Computed values

WSi5C5N (P1) (far pair) was studied in SevenNet-l3i5 (machine-learned potential) (remark: doubtful: the cell, or its vacuum, may be too small for this result), where its pair association energy (negative favors association) equals 0.214 eV. the monoclinic Cu₂SiS₃(010) surface (11.0-Å-thick slab) was studied in LDA (remark: doubtful: it includes the strain energy of another functional's geometry), where its surface energy γ equals 0.72 J/m². Within EAM (force field), the rhombohedral Ni₃Co(112̄0) surface (R3̄m) (7.3-Å-thick slab) is found to have a surface energy γ of 2.11 J/m². Within SOGGA, nitrogen incorporated on the oxygen sublattice (1-fold site) in a sheet of CuSO₄ (sublattice concentration 1/16) (remark: not the ground state; doubtful) is found to have an electron affinity χ of 7.09 eV.